DFT results

formula & system & theory & remark & result \\
\hline
gaseous Hf(cyclo[NSiH2NHSiH2])(N(CH3)2)2Cp & - & ωB97X-D3(BJ) & - & magnitude of the dipole moment 0.91 D \\
gaseous BOBr & name: bromooxoboron & ωB97M-V without VV10//ωB97X-D3(BJ) & - & permanent electric dipole moment 3.03 D \\
Fe + Pt system (two neutral atoms in free space) & for the lowest state found, signed by the polarity of the platinum end & scalar-relativistic r²SCAN & - & μ(R = 0.7 Å) -1.19 D; μ(R = 0.8 Å) -1.15 D; μ(R = 0.9 Å) -1.11 D; μ(R = 1 Å) -0.97 D; μ(R = 1.1 Å) -0.56 D; μ(R = 1.2 Å) 1.52 D \\
gaseous CuCp & - & ωB97X-D3(BJ) & - & magnitude of the dipole moment 2.80 D \\
Rh + Hg system (two neutral atoms in free space) & for the lowest state found, signed by the polarity of the mercury end & scalar-relativistic r²SCAN & - & μ(R = 0.9 Å) -1.20 D; μ(R = 1 Å) -1.70 D; μ(R = 1.1 Å) 0.65 D; μ(R = 1.2 Å) -1.23 D; μ(R = 1.3 Å) -1.34 D; μ(R = 1.4 Å) -0.93 D \\
gaseous MoBr3 & name: molybdenum tribromide & ωB97M-V without VV10//ωB97X-D3(BJ) & - & permanent electric dipole moment 0.00 D \\
an isolated pair of neutral P and K atoms & lowest electronic state found, positive if the K end is positive & scalar-relativistic r²SCAN & - & μ(R = 0.15 Å) -1.11 D; μ(R = 0.2 Å) -0.99 D; μ(R = 0.25 Å) -0.64 D; μ(R = 0.3 Å) -0.71 D; μ(R = 0.35 Å) 1.16 D; μ(R = 0.4 Å) 0.91 D \\
gaseous Co(dmp)3 & dmp: 3-dimethylaminopropyl & PBE0-D3(BJ) & a ground state's spin is unsure & permanent electric dipole moment 4.84 D; ε$_{HOMO}$ -5.26 eV; calculated H-L gap 4.92 eV; ZPVE 1334.1 kJ mol⁻¹; S°(298 K) 634 J/(mol K); ω of the strongest IR band (harmonic) 2987 cm⁻¹ \\
gaseous SnF3 & name: tin trifluoride & ωB97M-V without VV10//ωB97X-D3(BJ) & - & permanent electric dipole moment 3.17 D \\
an isolated pair of neutral P and Sb atoms & lowest electronic state found, positive if the Sb end is positive & scalar-relativistic r²SCAN & - & μ(R = 0.7 Å) 3.82 D; μ(R = 0.8 Å) 3.90 D; μ(R = 0.9 Å) 2.99 D; μ(R = 1 Å) 2.17 D; μ(R = 1.1 Å) 1.55 D; μ(R = 1.2 Å) 1.10 D \\
gaseous V(vinyl)Cl3 & - & PBE0-D3(BJ) & - & permanent electric dipole moment 2.24 D; ε$_{HOMO}$ -7.67 eV; calculated H-L gap 3.51 eV; ZPVE 119.0 kJ mol⁻¹; S°(298 K) 407 J/(mol K); ω of the strongest IR band (harmonic) 523 cm⁻¹ \\
gaseous SnH3(NMe2) & name: (dimethylamido)trihydridotin & ωB97M-V without VV10//ωB97X-D3(BJ) & - & permanent electric dipole moment 0.40 D \\
gaseous GeH3Me & - & PBE0-D3(BJ) & - & permanent electric dipole moment 0.72 D; ε$_{HOMO}$ -8.91 eV; calculated H-L gap 8.70 eV; ZPVE 156.2 kJ mol⁻¹; S°(298 K) 269 J/(mol K); ω of the strongest IR band (harmonic) 2141 cm⁻¹ \\
gaseous Cu(OAc)2 & - & PBE0-D3(BJ) & - & permanent electric dipole moment 0.02 D; ε$_{HOMO}$ -7.61 eV; calculated H-L gap 4.89 eV; ZPVE 271.0 kJ mol⁻¹; S°(298 K) 431 J/(mol K); ω of the strongest IR band (harmonic) 1535 cm⁻¹ \\
gaseous Hf(CH3O)4 & - & ωB97X-D3(BJ) & - & magnitude of the dipole moment 0.02 D \\
gaseous N2F4 & name: tetrafluorohydrazine & ωB97M-V without VV10//ωB97X-D3(BJ) & - & permanent electric dipole moment 0.22 D; static isotropic electronic polarizability α$_{iso}$ 4.35 Å^3 \\